formula  space group  theory  calculated band gap [eV]
C6H18Cl2N2O4  P1  HSE06 hybrid DFT  6.51